formula & symmetry & case & theory & result \\
\hline
SnO & - & sheet, +1.6% biaxial strain in its plane & PBEsol & valence band maximum below the vacuum level 5.48 eV \\
Sr$_2$MnPtO$_6$ & P4/mmm & - & PET-OMat-S (machine-learned potential) & elastic constant C$_{44}$ 67.66 GPa \\